According to r2SCAN, Mg4CuAl in I422 has a phonon-limited basal-plane resistivity at 300 K of 8.672 uOhm cm, a phonon-limited resistivity along the c axis at 300 K of 9.538 uOhm cm, an electron-phonon coupling strength λ of 0.361 and an electronic MFP λe (T = 300 K) of 13.82 nm.
At the DD-RSH-CAM level, CdAl2Se3Te in P1 shows a calculated band-gap energy of 3.10 eV.
At the HSE03+SOC level, HfTa2Nb3C6 in P4mm shows a calculated band-gap energy of 0.00 eV.
At the MACE-MPA-0 (machine-learned potential) level, LaAgOSe in P4/nmm shows an elastic stiffness c44 of 25.47 GPa, a Poisson's ratio νH in the Hill approximation of 0.300, a vL (polycrystal) of 3.958 km/s, a polycrystalline transverse sound velocity of 2.114 km/s and a Debye temperature from elastic wave velocities of 258.5 K.
At the HSE06 level, Rb2RuClBr5 in I4mm (on the lattice of Cs2RuClBr5) shows a largest local spin magnetic moment μ_spin of 1.563 μB.
At the r2SCAN level, Ta2ZrSi6 in C222 shows an electron-phonon coupling strength λ of 0.254 and an electronic MFP λe (T = 300 K) of 17.01 nm.
At the PBEsol level, GaAlB2N4 in Amm2 (biaxially strained by +1.6% in the (001) plane, cell otherwise fixed) shows an energy difference ΔE with respect to the unstrained lattice of 7.297 meV/atom and a half-trace of the in-plane stress tensor (compression negative) of 8.934 GPa.
At the PET-MAD-S 1.6 (machine-learned potential) level, Pd3GeSi2 in P4/mmm shows an elastic stiffness c11 of 154.8 GPa, an elastic stiffness c12 of 107.1 GPa, an elastic stiffness c13 of 108.3 GPa, an elastic stiffness c33 of 173.2 GPa and an elastic stiffness c44 of -0.55 GPa.